Calculated properties

Crystal  Symmetry  Functional  Vacuum work function [eV]
RuSi2Th(102) slab  P21/m  r2SCAN  3.85